First-principles data

Compound & Space group & Theory & net spin moment [μ_B/atom] \\
\hline
NaLi4Pt2Bi2 & P3m1 & r²SCAN & 0.00 \\
Sc2RuSi & Fm-3m & GGA-PBE & 0.00 \\
Cs2Rb2PtAg2 & I212121 & r²SCAN & 0.00 \\
HeSiO2 & I-42d & PBE0 & 0.00 \\